## the gas-phase dissociative electron attachment e⁻ + ZnCl(OPh) → ZnCl + OPh⁻
PBE0-D3(BJ)//ωB97X-D3(BJ) results
remark: not checked against measurements
thermochemical threshold energy at 0 K: 0.58 eV

## gas-phase DEA pathway of GaH2(NH2) with GaH2⁻ as the ionic fragment and NH2 as the neutral fragment
ωB97M-V//ωB97X-D3(BJ) results
remark: not checked against measurements
thermochemical threshold energy at 0 K: 2.78 eV